Computed values

Cu monomer on Co(0001) with a quarter of the first-layer atoms replaced by Ru
functional: RPBE
remark: the added element's arrangement is assumed
nearest Co neighbor distance at the minimum-energy binding site: 2.43 Å
adatom z coordinate at its ground-state site, with the clean surface's topmost atom at z = 0: 1.82 Å
Bader charge at the lowest-energy site: 0.05 e
absolute Hirshfeld spin moment of the adatom at its most stable site: 0.07 μ_B